compound & system & theory & result \\
\hline
α-alumina & Fe-on-Al substitution (Fe_Al), charge 0, spin 5/2, about C3 symmetry, nucleus: Al with 6 O at 1.84 to 1.97 Å, 3.22 Å from the atom with the most spin, mean of 3 alike & HSE06 & e²qQ/h of ²⁷Al 2.07 MHz; EFG asymmetry parameter η 0.39; Voronoi atomic spin population ρ 0.003 electrons; Ns↑ − Ns↓ in the atom's PAW sphere 0.001 electrons; p-orbital spin population in the atom's PAW sphere 0.001 electrons; atomic d spin population ρd (PAW sphere) 0.001 electrons \\
w-aluminum nitride & Ge-on-N substitution (Ge_N), charge +1, spin 1, about Cs symmetry, nucleus: Al with 4 N at 1.86 to 2.28 Å and 1 Ge at 2.42 Å, 2.42 Å from the atom with the most spin & r2SCAN on HSE06 geometries & e²qQ/h of ²⁷Al 14.8 MHz; Voronoi atomic spin population ρ 0.102 electrons \\